formula & symmetry & functional & remark & result \\
\hline
PbHf2ZrO7 & #11 & sX-LDA & - & calculated energy band gap 3.95 eV \\
HfZrVS6 & #146 & rev-vdW-DF2 & - & ρ 4.645 g cm⁻³; avg. NN distance r_NN 2.438 Å; a-axis lattice constant 6.084 Å; lattice constant c 17.16 Å; ⟨d_NN⟩ (S site, 3-fold coordination) 2.495 Å \\
CrMo2SiN2 & #99 & WC & doubtful: it includes the strain energy of another functional's geometry & ΔE_f -0.32 eV per atom \\
Ag2ZnGeSe2Te2 & P1 & PBEsol & - & ρ 5.850 g cm⁻³; avg. NN distance r_NN 2.508 Å; a-axis lattice constant 7.375 Å; lattice parameter b 7.414 Å; lattice constant c 8.455 Å; ⟨d_NN⟩ (Zn site, 3-fold coordination) 2.507 Å \\